According to HSE06 (relaxed in HSE06), an interstitial O2 molecule in a-InZnO with In:Zn = 2:1 (remark: a learned potential made the glass; not checked against measurements, and a related check on crystals missed) has a standard deviation over sites beside voids of the transition level (0/-2) of 0.22 eV, a standard deviation over sites beside voids of the transition level (0/-1) of 0.29 eV and a standard deviation over sites beside voids of the transition level (-1/-2) of 0.35 eV.
At the r2SCAN level, an interstitial O2 molecule in 1:2:1 amorphous In-Ga-Zn oxide (ratio In:Ga:Zn) (remark: a learned potential made the glass; not checked against measurements, and a related check on crystals missed) shows a standard deviation over sites beside voids of the transition level (0/-2) of 0.18 eV, a standard deviation over sites beside voids of the transition level (0/-1) of 0.25 eV and a standard deviation over sites beside voids of the transition level (-1/-2) of 0.27 eV.
According to r2SCAN, an interstitial O2 molecule in amorphous In-Ga-Zn oxide (In:Ga:Zn = 10:1:1) (remark: a learned potential made the glass; not checked against measurements, and a related check on crystals missed) has a standard deviation over sites beside voids of the transition level (0/-2) of 0.19 eV, a standard deviation over sites beside voids of the transition level (0/-1) of 0.12 eV and a standard deviation over sites beside voids of the transition level (-1/-2) of 0.33 eV.
At the HISS level, an interstitial O2 molecule in 2:1:1 amorphous In-Ga-Zn oxide (ratio In:Ga:Zn) (remark: a learned potential made the glass; not checked against measurements, and a related check on crystals missed) shows a standard deviation over sites beside voids of the transition level (0/-2) of 0.33 eV, a standard deviation over sites beside voids of the transition level (0/-1) of 0.36 eV and a standard deviation over sites beside voids of the transition level (-1/-2) of 0.44 eV.
At the HSE06 level, an interstitial O2 molecule in amorphous InGaZnO4 (remark: a learned potential made the glass; not checked against measurements, and a related check on crystals missed) shows a standard deviation over sites beside voids of the transition level (0/-2) of 0.18 eV, a standard deviation over sites beside voids of the transition level (0/-1) of 0.39 eV and a standard deviation over sites beside voids of the transition level (-1/-2) of 0.20 eV.
At the HSE06 level, O2 as a molecular interstitial in an amorphous Ga2O3 matrix (remark: a learned potential made the glass; not checked against measurements, and a related check on crystals missed) shows a standard deviation over sites beside voids of the transition level (0/-2) of 0.26 eV, a standard deviation over sites beside voids of the transition level (0/-1) of 0.43 eV and a standard deviation over sites beside voids of the transition level (-1/-2) of 0.38 eV.
At the DD-PBE0 level, an interstitial O2 molecule in 1:1:4 amorphous In-Ga-Zn oxide (ratio In:Ga:Zn) (remark: a learned potential made the glass; not checked against measurements, and a related check on crystals missed) shows a standard deviation over sites beside voids of the transition level (0/-2) of 0.13 eV, a standard deviation over sites beside voids of the transition level (0/-1) of 0.16 eV and a standard deviation over sites beside voids of the transition level (-1/-2) of 0.25 eV.
At the DD-PBE0 level, an interstitial O2 molecule in a-InZnO with In:Zn = 1:2 (remark: a learned potential made the glass; not checked against measurements, and a related check on crystals missed) shows a standard deviation over sites beside voids of the transition level (0/-2) of 0.11 eV, a standard deviation over sites beside voids of the transition level (0/-1) of 0.17 eV and a standard deviation over sites beside voids of the transition level (-1/-2) of 0.29 eV.
At the r2SCAN level, an interstitial O2 molecule in amorphous In-Ga oxide (In:Ga = 2:1) (remark: a learned potential made the glass; not checked against measurements, and a related check on crystals missed) shows a standard deviation over sites beside voids of the transition level (0/-2) of 0.33 eV, a standard deviation over sites beside voids of the transition level (0/-1) of 0.41 eV and a standard deviation over sites beside voids of the transition level (-1/-2) of 0.41 eV.